Simulation summary

Q: What does r2SCAN with semicore states give for an O atom (bonded to 2 In, 1 Ga and 1 Zn at 1.85 to 2.39 Å) in amorphous InGaZnO4 of low density (5.53 g/cm³) (defect-free, quenched sample 4) (remark: such values missed their lab check; a learned potential made the glass)?
A: The nuclear quadrupole coupling constant C_Q of ¹⁷O is -3.33 MHz.